Calculated properties

r2SCAN meta-GGA predicts that trigonal Mg2SeI2 [P-3m1] (remark: doubtful: it includes the strain energy of another functional's geometry) has a heat of formation of -1.4 eV/atom.
DFT (PBEsol) gives Mn2Zn5 [C2/c] (remark: not the ground state) an electronic DOS in a window of about ±0.4 eV centered on the Fermi energy of 0.604 states/eV per atom, a spin polarization near the Fermi level of -33.88 %, a shear modulus (VRH average) of 50.50 GPa, a Hill Young's modulus EH of 130.1 GPa, a highest spin magnetic moment among all atomic sites of 2.807 μB and a Voigt-Reuss-Hill Poisson ratio ν_VRH of 0.288.